Computed values

When In₅CuPd₄ (P3m1) (+1% biaxial strain in the (0001) plane) is calculated with DFT-r2SCAN, the strain perpendicular to the (0001) plane is -1.369 %.